First-principles data

InGaAlP3 (space group P3m1); LDA (remark: doubtful: it includes the strain energy of another functional's geometry); enthalpy of formation: -0.39 eV atom⁻¹
SnGe3Se2Te2 (space group Pm); PBEsol (remark: doubtful: it includes the strain energy of another functional's geometry); enthalpy of formation: -0.15 eV atom⁻¹